Computed values

We ran vdW-DF on CrN2 (space group P-6m2) and found that its volume is 8.2 Å³ per atom.